Formula & Symmetry & Method & Remark & Energy of mixing from BaTiO3 and PbTiO3 in the P4mm structure [meV/atom] \\
\hline
tetragonal BaPbTi$_2$O$_6$ & I4mm & HSE & doubtful: it includes the strain energy of another functional's geometry & 4.366 \\